Q: What does RPBE give for the (001) surface of Ni3SbAs [Pnma] (slab: large)?
A: The adsorption energy of H by RPBE is -0.22 eV, the adsorption energy of O by RPBE is 0.98 eV and the adsorption energy of H less that of O by RPBE is -1.20 eV.

Q: What does RPBE give for a hexagonal Ba3H(11-20) slab [P6322, #182]?
A: The adsorption energy of H by RPBE is -0.60 eV, the adsorption energy of NH2 by RPBE is -0.78 eV and the adsorption energy of H less that of NH2 by RPBE is 0.18 eV.

Q: What does RPBE give for a hexagonal Mn3SnGe2(0001) slab [P6/mmm, #191]?
A: The adsorption energy of H by RPBE is -0.68 eV, the adsorption energy of Cl by RPBE is -1.07 eV and the adsorption energy of H less that of Cl by RPBE is 0.40 eV.

Task: estimate the RPBE result for the (001) surface of TaMo3PdHg [P2/m] (slab: large).
Answer: adsorption energy of H by RPBE 0.31 eV, adsorption energy of CO by RPBE -0.37 eV and adsorption energy of H less that of CO by RPBE 0.68 eV

Task: estimate the RPBE result for a tetragonal Mg2Rh2PtBi(0 0 1) slab [P4/nmm, #129].
Answer: adsorption energy of H by RPBE -0.49 eV

Q: What does RPBE give for a monoclinic Mn3Rh4PdAgIn3(0 0 1) slab [P21, #4] (slab: large)?
A: The adsorption energy of H by RPBE is -0.15 eV.

Q: What does RPBE give for a rhombohedral Co19Ir5(0001) slab [R-3m, #166] (slab: large)?
A: The adsorption energy of H by RPBE is -0.17 eV, the adsorption energy of S by RPBE is -1.05 eV and the adsorption energy of H less that of S by RPBE is 0.88 eV.

Task: estimate the RPBE result for a tetragonal Mg3Pd20Si6(0 0 1) slab [I4/mmm, #139].
Answer: adsorption energy of H by RPBE -0.23 eV

Q: What does RPBE give for the (116) surface of NbGa2 [I41/amd] (slab: large)?
A: The adsorption energy of H by RPBE is -0.23 eV.

Task: estimate the RPBE result for an orthorhombic Pt6InGa5(0 0 1) slab [Pmmn, #59].
Answer: adsorption energy of H by RPBE -0.10 eV, adsorption energy of S by RPBE 0.26 eV and adsorption energy of H less that of S by RPBE -0.36 eV

Q: What does RPBE give for the (001) surface of TiPt2Cd [Pmmn]?
A: The adsorption energy of H by RPBE is -0.08 eV.

Task: estimate the RPBE result for a rhombohedral Co3CuGa4(10-11) slab [R3, #146].
Answer: adsorption energy of H by RPBE -0.20 eV

Task: estimate the RPBE result for an orthorhombic Rh3Bi2Te(0 1 0) slab [Cmcm, #63].
Answer: adsorption energy of H by RPBE -0.33 eV

Q: What does RPBE give for a tetragonal YCuAs2(1 0 2) slab [P4/nmm, #129]?
A: The adsorption energy of H by RPBE is -0.12 eV.

Task: estimate the RPBE result for the (001) surface of YPd5Cd2 [I4/mmm].
Answer: adsorption energy of H by RPBE -0.27 eV

Task: estimate the RPBE result for the (0001) surface of CoVTe2 [P-3m1] (slab: large).
Answer: adsorption energy of H by RPBE 0.01 eV, adsorption energy of OH by RPBE 0.03 eV and adsorption energy of H less that of OH by RPBE -0.02 eV

Q: What does RPBE give for the (1 1 0) surface plane of roquesite (copper indium disulfide)?
A: The adsorption energy of H by RPBE is 0.28 eV.

Task: estimate the RPBE result for the (100) surface of Co2FeAl [P4/mmm].
Answer: adsorption energy of H by RPBE -0.53 eV, adsorption energy of N by RPBE -0.77 eV and adsorption energy of H less that of N by RPBE 0.24 eV

Task: estimate the RPBE result for a trigonal LiMg3IrPtGa2(0001) slab [P3m1, #156].
Answer: adsorption energy of H by RPBE -0.48 eV, adsorption energy of CH3 by RPBE 0.90 eV and adsorption energy of H less that of CH3 by RPBE -1.38 eV

Task: estimate the RPBE result for a tetragonal Ta12SnSe3(0 0 1) slab [P4mm, #99] (slab: large) (remark: relaxed again to a c axis 22% longer than its try's).
Answer: adsorption energy of H by RPBE 0.07 eV, adsorption energy of N by RPBE -0.38 eV and adsorption energy of H less that of N by RPBE 0.45 eV

Q: What does RPBE give for a hexagonal Ti4Ta2Ge3C4(0001) slab [P-6m2, #187] (slab: large)?
A: The adsorption energy of H by RPBE is -0.26 eV.

Q: What does RPBE give for the (010) surface of ZnBe2Se3 [Cc]?
A: The adsorption energy of H by RPBE is 1.76 eV.

Q: What does RPBE give for an orthorhombic cupric sulfide(1 0 0) slab?
A: The adsorption energy of H by RPBE is 0.22 eV.

Task: estimate the RPBE result for a hexagonal TlMo3Se3(10-10) slab [P63/m, #176] (remark: relaxed again to a volume 11% larger than its try's).
Answer: adsorption energy of H by RPBE 0.68 eV, adsorption energy of OH by RPBE -0.02 eV and adsorption energy of H less that of OH by RPBE 0.70 eV

Task: estimate the RPBE result for a monoclinic CoNi3Ge4(0 0 1) slab [Pm, #6].
Answer: adsorption energy of H by RPBE -0.07 eV

Q: What does RPBE give for the (001) surface of Sr2PdAu [Amm2]?
A: The adsorption energy of H by RPBE is -0.17 eV, the adsorption energy of CO by RPBE is -0.79 eV and the adsorption energy of H less that of CO by RPBE is 0.62 eV.

Task: estimate the RPBE result for a monoclinic Dy2Pt6Ga(0 0 1) slab [C2/m, #12].
Answer: adsorption energy of H by RPBE -0.13 eV, adsorption energy of CH3 by RPBE 1.38 eV and adsorption energy of H less that of CH3 by RPBE -1.51 eV

Task: estimate the RPBE result for a tetragonal W2CoGa(0 0 1) slab [P4/nmm, #129] (slab: large).
Answer: adsorption energy of H by RPBE -0.21 eV

Task: estimate the RPBE result for an orthorhombic MgNiAs(2 1 0) slab [Pnma, #62].
Answer: adsorption energy of H by RPBE -0.21 eV

Q: What does RPBE give for a tetragonal V8GaSi7As8(0 0 1) slab [P-4m2, #115] (slab: large)?
A: The adsorption energy of H by RPBE is 0.09 eV, the adsorption energy of OH by RPBE is 0.47 eV and the adsorption energy of H less that of OH by RPBE is -0.37 eV.

Task: estimate the RPBE result for an epsilon-NiIn(0001) slab [P6/mmm, #191].
Answer: adsorption energy of H by RPBE -0.68 eV

Q: What does RPBE give for a tetragonal HfPt8(3 0 1) slab [I4/mmm, #139] (slab: large)?
A: The adsorption energy of H by RPBE is -0.39 eV, the adsorption energy of O by RPBE is 0.53 eV and the adsorption energy of H less that of O by RPBE is -0.92 eV.